First-principles data

Q: What does DFT-r2SCAN give for Ag solute at the Σ3 (112)[1-10] STGB in fcc Ir (substituting for Ir 0.5 Å from the boundary plane, one solute atom per 0.72 nm²) (remark: this method missed its lab check)?
A: The energy of the segregated solute minus that of the solute on a substitutional site in bulk Ir is -0.30 eV.